Crystal; Space group; System; Method; Surface energy γ [J/m²]; expt.
Rh2Ir2Si3As; P2_1/c, no. 14; (100)-oriented surface; r²SCAN; 0.98; -
PaV2Ge2C; P4/mmm; (001) surface; r²SCAN; 1.44; -
SrMgB2O5; P21/c; (100) surface; r²SCAN; 0.60; -
Pt; Fm-3m; (110) surface; r²SCAN; 1.90; Pt (Fm-3m): mean surface energy 2.28 J/m² (solid at melting point)
Zr3SiN; Cmcm; (132) surface; r²SCAN; 2.13; -
Cs4PbMg3I12; R-3m, no. 166; (01-12)-oriented surface, another cut; r²SCAN; 0.18; -
Cs2CdSe2; Ibam, no. 72; (100)-oriented surface; r2SCAN+rVV10; 0.30; -
KHf2As3; P-3m1, no. 164; (01-12)-oriented surface; r2SCAN+rVV10; 0.76; -
monoclinic niobium oxyphosphate; P2_1/c, no. 14; (102)-oriented surface; r²SCAN; 1.22; -
Ti2TaO3; P4/mmm, no. 123; (100)-oriented surface; r²SCAN; 1.63; -
ordered Ga0.75Al0.25N; Cmc2_1, no. 36; (100)-oriented surface; r2SCAN+rVV10; 2.32; -
SrLa5ZnW2O13Cl5; P-1, no. 2; (100)-oriented surface; r2SCAN+rVV10; 0.72; -
Ac3BeN3; P4/mmm, no. 123; (110)-oriented surface; r²SCAN; 0.65; -
copper metavanadate; P2_1/c, no. 14; (001)-oriented surface; r²SCAN; 0.59; -
TiFeCo2; P4/mmm; (211) surface; r²SCAN; 2.57; -
Ti5Si4; P4_12_12, no. 92; (211)-oriented surface; r²SCAN; 2.18; -